Hf<sub>2</sub>N<sub>2</sub>O in P-1; PBEsol; relative energy E<sub>rel</sub> (reference: P2/c ordering) 10.34 meV per atom
In6Ga2Se5S3 in Pm, -2.4% biaxial strain in the (001) plane, other dimensions held; HSE06@PBE; computed direct band gap 1.647 eV